DFT results

compound, symmetry, functional, result
tetragonal Pt4Sr2Sb3As, "P-4m2, tetragonal", r2SCAN meta-GGA, mass density 10.3 g/cm³
tetragonal NbTl2NaSe4, "I-4, tetragonal", r²SCAN+rVV10 shifted to the HSE06 gap, long-wavelength limit of the optical refractive index n_∞ 2.60; high-frequency dielectric constant 6.77; n at 589 nm 2.98; long-wavelength Δn 0.015; birefringence at a wavelength of 589 nm 0.050; threshold energy for direct absorption of 1 per micrometer 2.51 eV
orthorhombic Ti2Ba3S7, "Cmmm, orthorhombic", HSE06 hybrid DFT, computed E_gap 0.61 eV
monoclinic PtCuLa2O6, "C2/m, monoclinic", r2SCAN meta-GGA, single-crystal elastic constant C11 191 GPa; single-crystal elastic constant C12 107 GPa; single-crystal elastic constant C13 131 GPa; single-crystal elastic constant C22 264 GPa; single-crystal elastic constant C23 147 GPa; single-crystal elastic constant C33 240 GPa